First-principles data

[PBEsol] VMo4Ir5 in P4/mmm, (110) surface, 5.8 Å film: N(E) within ~0.2 eV of EF = 1.161 states/eV per atom
[PBEsol] tetragonal YTi2Co2 intermetallic in I4/mmm: N(E) within ~0.2 eV of EF = 0.839 states/eV per atom, modulus of rigidity (Hill average) = 40.67 GPa, isotropic Young's modulus in the Voigt–Reuss–Hill (VRH) scheme = 110.6 GPa, stiffness matrix element C11 = 176.0 GPa, stiffness matrix element C12 = 121.8 GPa, stiffness matrix element C13 = 102.5 GPa
[HSE06] hexagonal YSc2Al6 intermetallic in P6/mmm: N(E) within ~0.2 eV of EF = 0.311 states/eV per atom
[PBEsol] Pd2ZnIn2 in P4/mbm, (100) surface, 10.3 Å film: N(E) within ~0.2 eV of EF = 0.436 states/eV per atom
[HSE06+D3(BJ)] monoclinic ReW2S3Se3 in Cm, free-standing 2D crystal, 1 layer: N(E) within ~0.2 eV of EF = 0.172 states/eV per atom
[HSE06] monoclinic MnCo2Se6 (manganese cobalt selenide) in C2/m, free-standing 2D crystal, 2 layers: N(E) within ~0.2 eV of EF = 0.278 states/eV per atom, near-EF spin polarization = 11.54 %, maximum local spin moment = 3.585 μB
[WC] orthorhombic Ca3Cu2O5 (calcium copper oxide) in Immm: N(E) within ~0.2 eV of EF = 0.228 states/eV per atom
[r2SCAN] tetragonal Fe2IrAl3 intermetallic in P4/mmm: N(E) within ~0.2 eV of EF = 0.594 states/eV per atom, near-EF spin polarization = -69.68 %, stiffness matrix element C33 = 348.1 GPa, stiffness matrix element C44 = 148.0 GPa, maximum local spin moment = 0.846 μB
[MS1] Hf4AlP in I422, (100) surface, 16.3 Å film: N(E) within ~0.2 eV of EF = 0.497 states/eV per atom
[AM05] tetragonal Sc6RuCo intermetallic in I4/mmm, (100) slab, 11.1 Å film: N(E) within ~0.2 eV of EF = 1.449 states/eV per atom, near-EF spin polarization = 4.68 %, maximum local spin moment = 0.234 μB
[r2SCAN] tetragonal Rh2BaGeP (100) in I4mm, 6.0 Å film: N(E) within ~0.2 eV of EF = 0.474 states/eV per atom
[HISS] Ba2AuCu in Amm2, (110) surface, 9.7 Å film: N(E) within ~0.2 eV of EF = 0.628 states/eV per atom
[r2SCAN] hexagonal ScNbC2 (scandium niobium carbide) in P63/mmc, (11-20) slab, 4.8 Å film: N(E) within ~0.2 eV of EF = 0.477 states/eV per atom
[LDA] cubic LaN2 (lanthanum nitride) in Fm-3m, (110) slab, 4.1 Å film: N(E) within ~0.2 eV of EF = 0.739 states/eV per atom
[HSE06+D3(BJ)] monoclinic HfNbSn2S8 (hafnium niobium tin sulfide) in Pm, free-standing 2D crystal, 1 layer: N(E) within ~0.2 eV of EF = 0.304 states/eV per atom
[rVV10] monoclinic Bi3Te2Se2 (001) in C2/m, 14.8 Å film: N(E) within ~0.2 eV of EF = 0.382 states/eV per atom
[SCAN+rVV10] tetragonal SnSrS2F (100) in P4/nmm, 3.9 Å film: N(E) within ~0.2 eV of EF = 0.675 states/eV per atom
[HSEsol] rhombohedral YPt2Al intermetallic in R-3m, (11-20) slab, 8.7 Å film: N(E) within ~0.2 eV of EF = 0.462 states/eV per atom
[HSE06] tetragonal ScPd7Ge2 (scandium palladium germanide) in I4/mmm, (100) slab, 8.0 Å film: N(E) within ~0.2 eV of EF = 0.282 states/eV per atom
[LDA] hexagonal Zn4Al3 intermetallic in P63/m, (0001) slab, 11.5 Å film (remark: doubtful): N(E) within ~0.2 eV of EF = 0.377 states/eV per atom
[PBEsol] tetragonal Co2PtNiAl2 intermetallic in P4mm, (110) slab, 3.9 Å film: N(E) within ~0.2 eV of EF = 1.189 states/eV per atom, near-EF spin polarization = -48.79 %, maximum local spin moment = 1.179 μB
[LDA] trigonal NiSe (nickel selenide) in P-3m1, free-standing 2D crystal, 4 layers: N(E) within ~0.2 eV of EF = 0.860 states/eV per atom
[HSE12s] tetragonal V5MnRu4 intermetallic in P4/mmm, (101) slab, 11.5 Å film: N(E) within ~0.2 eV of EF = 0.503 states/eV per atom
[r²SCAN+D3(BJ)] orthorhombic TaPdTe5 (tantalum palladium telluride) in Cmcm, free-standing 2D crystal, 1 layer: N(E) within ~0.2 eV of EF = 0.334 states/eV per atom